{"compound": "Si", "system": "silicon vacancy neighboring interstitial hydrogen, charge -1, spin 1, about C3v symmetry, nucleus: Si with 4 Si at 2.36 Å, 3.95 Å from the atom with the most spin, mean of 3 alike", "method": "DD-PBE0 on HSE06 geometries", "remark": "the ground state is unsure; the isotropic part lacks core polarization", "²⁹Si isotropic hf coupling (A_xx + A_yy + A_zz)/3 [MHz]": -9.48, "A_dip(²⁹Si) (A∥ = A_iso + 2A_dip) [MHz]": -1.57}